First-principles data

- CoNi2AuAl4 (R-3m, rhombohedral): r²SCAN formation energy -0.5 eV per atom
- NiSe2O5 (Pbcn, orthorhombic): r²SCAN+U shifted to the HSE06 gap RI (long-wavelength limit) 2.01, electronic part of the relative permittivity (ε_el) 4.03, refractive index n (λ = 589 nm) 2.06, long-wavelength refractive-index anisotropy 0.092, optical birefringence at 589 nm 0.097, Abbe number V_d 27
- Hf2TiIr3 (Immm, orthorhombic): r²SCAN orbital-resolved DOS at E_F for Hf 5d (eV⁻¹ per Hf atom) 0.39, orbital-resolved DOS at E_F for Ti 3d (eV⁻¹ per Ti atom) 0.43, orbital-resolved DOS at E_F for Ir 5d (eV⁻¹ per Ir atom) 0.15
- Ca4Au3Ge (Pmm2, orthorhombic): r²SCAN principal component of the electric field gradient at the germanium site 5.95 ×10²¹ V/m², Ge quadrupolar asymmetry parameter η_Q 0.16, absolute value of the nuclear quadrupole coupling constant of germanium 28.2 MHz, highest Ge NQR frequency 4.69 MHz
- Y8P3Te3Se (R-3m, rhombohedral): r²SCAN+rVV10 ρ × λ (worst axis) 72.7 ×10⁻¹⁶ Ω m²
- HgTiTeO6 (P-31c, trigonal): r²SCAN shifted to the HSE06 gap RI (long-wavelength limit) 2.15, electronic part of the relative permittivity (ε_el) 4.64, refractive index n (λ = 589 nm) 2.23, long-wavelength refractive-index anisotropy 0.099, optical birefringence at 589 nm 0.105, Abbe number V_d 20
- CuP2S6 (C2/c): r²SCAN average volume of copper atoms by Bader partitioning 13.3 Å^3, average volume of phosphorus atoms by Bader partitioning 10.6 Å^3, average volume of sulfur atoms by Bader partitioning 26.2 Å^3
- ZnCo(PO4)(OH) (P-1, triclinic): r²SCAN+U electron occupation of the 3p subshell per phosphorus atom 1.0, VBM-referenced center of mass of the occupied P 3p partial DOS -5.98 eV, electron occupation of the 2p subshell per oxygen atom 5.2, VBM-referenced center of mass of the occupied O 2p partial DOS -3.91 eV
- Y2PbAt2 (R-3m, rhombohedral): r²SCAN+rVV10 mean atomic volume 37 Å³ per atom
- LuAlO3 (Imma, orthorhombic): r²SCAN B/G ratio 1.95, longitudinal elastic wave velocity (v_l) 6.51 km/s, v_t 3.60 km/s, average speed of sound 4.01 km/s, T_D 555 K, minimum lattice thermal conductivity 1.7 W m-1 K-1
- Sr8La3Ru3O21 (P1, triclinic): r²SCAN ρ 5.59 g/cc
- Ba2Pd3In6 (P-62m, hexagonal): r²SCAN absolute value of the nuclear quadrupole coupling constant of palladium 108 MHz, highest Pd NQR frequency 32.5 MHz
- LaCo2Al10 (Cmcm): r²SCAN closest Co–Al contact distance 2.53 Å, Al–Al nearest-neighbor distance 2.59 Å, closest La–Al contact distance 3.14 Å
- CsPO2F2 (Pnma, orthorhombic): r²SCAN elastic shear modulus 6.8 GPa, E-modulus 17.8 GPa, Poisson ratio (ν) 0.32, ρ 3.39 g/cc, K 15.0 GPa, universal anisotropy index (5G_V/G_R + K_V/K_R − 6) 0.56
- Ca2AuSn (Amm2): r²SCAN reflectance dip wavelength 510 nm, reflectance at the dip 42 %
- Na4CeIn3S8 (R-3m, rhombohedral): HSE calculated VBM–CBM gap 2.0 eV
- SrMg3(CO3)4 (R32, rhombohedral): r²SCAN pressure derivative of the band gap 16.8 meV/GPa, calculated band gap volume deformation potential -1.67 eV, calculated dE_g^dir/d ln V -1.97 eV, K 99.3 GPa
- MgMnCo (P4mm, tetragonal): r²SCAN closest Mn–Co contact distance 2.46 Å, closest Mg–Co contact distance 2.62 Å, closest Mg–Mn contact distance 2.82 Å
- ScRuGa2 (Fm-3m, cubic): r²SCAN average Bader charge of Sc 1.45 e, average Bader charge of Ru -1.07 e, average Bader charge of Ga -0.19 e
- Nb12ZnSn3 (Pmmm, orthorhombic): r²SCAN Nb–Nb nearest-neighbor distance 2.52 Å, closest Nb–Zn contact distance 2.88 Å, closest Nb–Sn contact distance 2.93 Å
- C18H28FeN14O2Se2 (P-1, triclinic): r²SCAN+rVV10 principal component of the electric field gradient at the selenium site 57.2 ×10²¹ V/m², Se quadrupolar asymmetry parameter η_Q 0.01
- HfZr2S6 (C2/m, monoclinic): r²SCAN+rVV10 single-crystal elastic constant C46 21.9 GPa
- Na2LaBiO4 (P2/m): r²SCAN ΔE_hull 87 meV per atom, cohesive energy of the solid 4.59 eV per atom, ρ 6.12 g/cc, SOC-corrected formation energy -2.062 eV per atom
- CuSb (Cmcm, orthorhombic): r²SCAN average Bader charge of Cu -0.04 e, average Bader charge of Sb 0.04 e